compound; space group; system; functional; remark; result
Ti3Nb3Ge2Si; P-62m; -; MS-B86bl; -; mean density of states in a window of roughly ±0.2 eV centred on E_F 0.723 states/eV per atom
Ti6Ag3Au5; No. 38; -; PBEsol; -; total magnetic moment per atom 0.04 μ_B/atom
chalcopyrite copper aluminum disulfide; -; Sb incorporated on the Cu sublattice, substituted fraction x = 1/10; LDA; doubtful: it includes the strain energy of another functional's geometry; substitutional energy 3.41 eV
Ca3Zn; No. 63; -; HSE06; -; mean density of states in a window of roughly ±0.4 eV centred on E_F 0.821 states/eV per atom